Simulation summary

HISS gives intermetallic Nb2CoIrPb2 (#115) a vt (polycrystal) of 2.397 km s⁻¹ and an elastic Debye temperature θD of 299.9 K.
GGA-PBEsol gives BeZn2S3 (Imm2) a vt (polycrystal) of 3.365 km s⁻¹ and an elastic Debye temperature θD of 431.1 K.